Simulation summary

With MACE-MPA-0+D3(BJ) (machine-learned potential), we obtain for Ga4Te2SeS in Cm a bulk modulus K of 30 GPa. With PET-OMat-S (machine-learned potential), we obtain for Ru₂CoPtAl₄ in P4/mmm a bulk modulus K of 185 GPa. With PBEsol, we obtain for ZnCdTi₂O₆ in R3 a bulk modulus K of 172 GPa. Calculations on IrPtSi₂ in Pmc2₁ with PET-OMAD-S (machine-learned potential) yield a bulk modulus K of 202 GPa. Calculations on InGaSbP in R3m with r2SCAN yield a bulk modulus K of 60 GPa. Calculations on Ca₂SeS in P4/mmm with PBEsol yield a bulk modulus K of 57 GPa. With PET-MAD-S 1.6 (machine-learned potential), we obtain for Li₄Mg₈Ga₃Ag in Pm-3m a bulk modulus K of 42 GPa. Calculations on W₄TaMo₃ in Pm with PET-OMat-S (machine-learned potential) yield a bulk modulus K of 258 GPa.